Simulation summary

DD-PBE0 on HSE06 geometries run on Si, Y in an interstitial position (Yᵢ), charge +1, spin 1, about C3v symmetry, nucleus: Si with 4 Si at 2.34 to 2.36 Å, 4.55 Å from the atom with the most spin, mean of 6 alike (remark: the ground state is unsure; the isotropic part lacks core polarization) finished: ²⁹Si a_iso = -13.2 MHz, anisotropic ²⁹Si hyperfine constant b (A∥ = a + 2b) = -0.08 MHz